Calculated properties

## SbSeO (I4/mmm, no. 139), at the lattice parameters of SbSO
HSE06 hybrid DFT results
lowest zone-center optical phonon frequency (negative if imaginary): -81.51 1/cm

## RbSrH2F (P4/mmm), on the lattice of RbCaH2F
DFT (PBEsol) results
lowest zone-center optical phonon frequency (negative if imaginary): -266.9 1/cm

## hexagonal Gd2O3 (P-3m1), +1.12% shear strain between [1-100] and [0001]
MACE-MPA-0 (machine-learned potential) results
lowest zone-center optical phonon frequency (negative if imaginary): 90.85 1/cm

## marcasite-type osmium dinitride
r2SCAN meta-GGA results
lowest zone-center optical phonon frequency (negative if imaginary): 170.8 1/cm

## stannite Cu2CdSiTe4 (I-42m, no. 121), ε = -3% along [100], all other strain components zero
r2SCAN meta-GGA results
lowest zone-center optical phonon frequency (negative if imaginary): 41.08 1/cm

## WNi4Al3 (I4/mmm)
r2SCAN meta-GGA results
lowest zone-center optical phonon frequency (negative if imaginary): 81.23 1/cm

## rubidium lithium magnesium chloride RbLiMgCl4 (I4mm, no. 107)
r2SCAN meta-GGA results
lowest zone-center optical phonon frequency (negative if imaginary): -159.4 1/cm
mean high-frequency relative permittivity: 2.434
isotropically averaged refractive index n(λ → ∞): 1.560
Δn (ne − no): -0.017

## Ti-Al-Cu compound Ti2AlCu (P4/mmm, no. 123), at the lattice parameters of Ti2AlAg
MACE-MPA-0 (machine-learned potential) results
lowest zone-center optical phonon frequency (negative if imaginary): 118.7 1/cm

## Mg3ZnGe2O8 (P-3m1)
DFT (PBEsol) results
lowest zone-center optical phonon frequency (negative if imaginary): 111.2 1/cm
mean high-frequency relative permittivity: 3.493
mean κ_lat (T = 300 K): 3.573 W/(m·K)
κL perpendicular to c at 300 K: 2.785 W/(m·K)
lattice thermal conductivity in the c direction at 300 K: 5.148 W/(m·K)
average lattice thermal conductivity of the isotopically pure crystal at 300 K: 3.639 W/(m·K)

## palladium platinum tin sulfide PdPtSn2S8 (P-1, no. 2), +3.6% biaxial strain parallel to (100), zero out-of-plane strain
rVV10 results
lowest zone-center optical phonon frequency (negative if imaginary): 68.14 1/cm

## stannite-type copper cadmium tin selenide, -3.6% (100) biaxial strain
CHGNet 0.3.0 (machine-learned potential) results
lowest zone-center optical phonon frequency (negative if imaginary): 27.46 1/cm

## CsH2N (Cm, no. 8), +2% (100) biaxial strain
r2SCAN meta-GGA results
lowest zone-center optical phonon frequency (negative if imaginary): 45.45 1/cm
mean high-frequency relative permittivity: 2.656
isotropically averaged refractive index n(λ → ∞): 1.630

## nickel tin fluoride NiSnF6 (R-3, no. 148)
MACE-MPA-0 (machine-learned potential) results
lowest zone-center optical phonon frequency (negative if imaginary): 119.1 1/cm

## Mg-Ni compound Mg2Ni (I4/mcm, no. 140)
SevenNet-l3i5 (machine-learned potential) results
lowest zone-center optical phonon frequency (negative if imaginary): 77.83 1/cm

## barium vanadium palladium oxide BaV2PdO8 (P-3, no. 147), +2% (11-20) biaxial strain
r2SCAN meta-GGA results
lowest zone-center optical phonon frequency (negative if imaginary): 66.58 1/cm
mean high-frequency relative permittivity: 5.165
isotropically averaged refractive index n(λ → ∞): 2.273

## Li3Lu2ScPt3Sn3 (Imm2)
DFT (PBEsol) results
lowest zone-center optical phonon frequency (negative if imaginary): 65.33 1/cm